crystal; space group; case; theory; remark; net spin moment [μ_B/atom]
Fe2PtNi; I-4m2; (100) slab, 3.7 Å thick layer; HSEsol; -; 2.1
NbRhCoGa; F-43m; (110) slab, 8.6 Å thick layer; BEEF-vdW; -; 0.1
CsReF6; R-3; (11-20) slab, 12.1 Å thick layer; r²SCAN; -; 0.2
LiDySe2; R-3m; -; HSE06; -; 1.2
MnS6F2; C2/m; -; rVV10; not the ground state; 0.6
Fe8Al3; R-3m; (10-11) slab, 3.4 Å thick layer; PBEsol; -; 1.8
CrCo3; -; thin (0001)-oriented layer, thickness ≈ 8 Å; PBEsol; doubtful; 0.3
MnIr4; I4/m; -; r2SCAN+SOC; not the ground state; 0.7
NpPd2Ge2; I4/mmm; (100) slab, 4.1 Å thick layer; PBEsol+SOC; -; 0.8
V2CoOs; P4/mmm; -; OFR2; -; 0.6
Fe2PtCo6; C2/m; -; r²SCAN; -; 1.9
RbMn5S8; C2/m; -; HSE06; -; 1.4